| crystal | system | theory | remark | C_Q(¹⁷O) [MHz] |
|---|---|---|---|---|
| low-density amorphous InGaZnO4 (5.24 g/cm³) | O atom (bonded to 3 In; 3.49 Å from the defect) at interstitial H (charge -1; as H on metal; nearest metals Ga at 1.6 Å, Ga at 2.5 Å, In at 2.7 Å, Ga at 3.2 Å and Ga at 3.8 Å) | LAK on r2SCAN geometries | such values missed their lab check; a learned potential made the glass; usually not the lowest form at this charge | 5.21 |